Simulation summary

compound & space group & system & method & remark & result \\
\hline
scandium-doped Hf₀.₅Zr₀.₅O₂ in the polar Pca2_1 phase, Sc on 6.25% of cation sites with compensating V_O on 1.56% of O sites & - & lattice-matched to the polar phase's (001) plane under -2% biaxial strain, own minimum-energy orientation, cation disorder from a single Hf₁₅Zr₁₅Sc₂O₆₃ SQS & r2SCAN+rVV10 & - & mean Bader charge on Sc atoms 2.11 e; mean Bader charge on Hf atoms 2.73 e; mean Bader charge on Zr atoms 2.69 e; mean Bader charge on O atoms -1.35 e \\
the reaction Hacac* → acac* + H* on Al/Co-terminated CoAl(110) & - & Hacac: acetylacetone (enol), acac: acetylacetonate & harmonic transition-state theory on rev-vdW-DF2 & this method missed its lab check on barriers & lg(k_fwd/s⁻¹) at 200 °C 12.1; lg(k_fwd/s⁻¹) at 300 °C 12.3; lg(k_fwd/s⁻¹) at 400 °C 12.4; base-10 logarithm of the per-site reverse rate constant in s⁻¹ at 300 °C and unit coverages 1.9; log10 of the reactive sticking coefficient at 300 °C 0.0 \\
Si–N bond-breaking reaction between OH⁻ and a cluster mimicking silicon nitride (Si(NH₂)F₂-N(SiH₃)₂) under aqueous conditions & - & extra explicit waters: 3, etchant: 1 M, mechanism: associative & B3LYP-D4/C-PCM & this method missed its lab check; ωB97M-V's Si-N barriers are far below those from measured etch rates & free energy rise between the two structures that determine the ωB97M-V barrier (25 °C) 57.5 kJ/mol \\
cubic BAs & #216 & point defect Mo_B, net charge: +1, number of unpaired electrons: 2 & HSE06 (partly with r2SCAN force constants) + T-matrix & not checked against measurements; leaves out scattering by the defect's spin or reorientation; from a small supercell, whose images affect the defect strongly & ν_res for phonon scattering 2.5 THz \\
GaF3(01-12) with one added GaF3 unit & - & reaction Ga(CH3)* + F* + CH4(g) → Ga(CH3)2* + HF(g) at the added Ga atom (originally bonded to 6 F), 2.01 nm² cell & RPBE//r2SCAN+rVV10 & not checked against measurements; a state may be metastable & reaction energy ΔE for taking up the ligand 0.70 eV \\
gallium-doped 4H-SiC (P6_3mc) containing 3.0×10²¹ cm⁻³ of substitutional Ga_Si (6.25% of that sublattice) & - & r2SCAN cell dimensions of the dopant-free crystal, periodic neutral dopants, h site 4-fold coordinated by C, local point group 3m, spin-orbit effects excluded & HSE06 on r2SCAN geometries & not checked against measurements; another form is close in energy, and other methods may prefer it; its carriers are neither clearly free nor bound; the valence band edge is ill-defined & calculated mean energy of the minority-spin in-gap impurity band above the valence band maximum 0.25 eV; calculated onset of the impurity band in the gap (minority spin, VBM set to zero) -0.47 eV; calculated height of the minority-spin in-gap dopant band top above the VB edge 0.79 eV; filling fraction of the minority-spin dopant-induced band in the bandgap 22 %; Ga site-projected character of the minority-spin impurity band (IB) within the bandgap 17 %; degree of localisation of the minority-spin in-gap impurity band on the atoms neighbouring Ga 49 % \\
3.12 cat.% Y + 3.12 cat.% Sc co-doped tetragonal Hf₀.₅Zr₀.₅O₂ (P42/nmc) with compensating O vacancies on 1.56% of O sites & - & 0 GPa, Hf₁₅Zr₁₅YScO₆₃ quasirandom supercell, single configuration & HSE06 on r2SCAN+rVV10 geometries & not checked against measurements & calculated electronic band gap (counting any defect levels) 5.70 eV \\
rock-salt MgO supercell with 4 of its 16 Mg atoms replaced by Be & - & single SQS, (111) film under -1% biaxial strain, space group P1, pseudocubic axes a ≤ b ≤ c & DFT (PBEsol) & not checked against measurements; for one orientation of the dopants & a 4.139 angstrom; length of lattice vector b 4.142 angstrom; unit cell parameter c 4.175 angstrom; V/f.u. 17.88 Å3; greatest deviation of any interaxial angle from 90° 1.9 degrees \\